DFT results

1. Sn2NBr, 2D form: DFT (PBE) lattice parameter along the a axis 3.682 angstrom, b-axis length 4.742 angstrom, average nearest-neighbor distance 2.386 angstrom, thickness excluding van der Waals radii 8.630 angstrom, average Sn nearest-neighbor distance 2.229 angstrom